DFT results

Co2Pt, slab cut parallel to the (110) plane, about 7 Å thick ({100} on the underlying cubic axes) by GGA-PBEsol → DOS near E_F (about ±0.2 eV) 1.136 states/eV per atom, electron spin polarization in an energy window around E_F -61.41 %, maximum local spin moment 1.940 μB